{"formula": "In7RhSe20", "sg": "P1", "xc": "mBJ", "computed offset of the smallest direct gap above Eg from the modified Becke–Johnson (mBJ) potential [eV]": 0.10}
{"formula": "Li3LaAs2", "sg": "P-3m1", "xc": "mBJ", "computed offset of the smallest direct gap above Eg from the modified Becke–Johnson (mBJ) potential [eV]": 0.33}